{"compound": "CdZn5O6", "space_group": "Cm", "system": "+2.4% biaxial strain in the (100) plane", "method": "PBE", "me* [m₀]": 0.09}